* monoclinic HfO2, (N_O–Li_i) defect complex, most favourable atomic arrangement for each defect charge: DD-r2SCAN (remark: not checked against measurements) defect relaxation volume for q = 0 4.9 Å^3, strain derivative of the formation energy in charge state 0 under tensile biaxial strain in the (001) plane -74 meV/%, strain derivative of the defect formation energy under uniaxial tension along [100], charge state 0 -62 meV/%
* isolated neutral Ge–Rh diatomic system, lowest state found, referenced to the free atoms: scalar-relativistic MP2 (remark: not checked against measurements; far from CCSD(T), as second order isn't enough) pair potential V(r) at r = 1.5 Å 8.820 eV, pair potential V(r) at r = 1.6 Å 2.962 eV, pair potential V(r) at r = 1.8 Å -2.999 eV, pair potential V(r) at r = 2 Å -5.221 eV
* clean (110) facet of Mo, reaction [O]* + MoO2Cl2 → Cl* + [O]MoO2Cl* at a full inhibitor layer of acetic acid (bound by AcOH → C2H3O* + O* + ½ H2; 3.9 per nm²), A = 1.54 nm² per cell: rev-vdW-DF2//r2SCAN+rVV10 (remark: not checked against measurements; an unconfirmed saddle) energy of the transition state with respect to the separated reactants -0.43 eV, barrier height measured from the adsorbed state 1.28 eV
* zincblende Si0.5Ge0.5, (Sn_Ge–H_i) defect complex, an ordered alloy, charge -1, C3v symmetry, local vibrational mode: the highest of 4, mainly a stretch of Si-H: r2SCAN (remark: the cell may be too small) mode kinetic energy fraction on the defect H 0.98, displacement angle θ relative to ⟨111⟩ (defect H) 0 degrees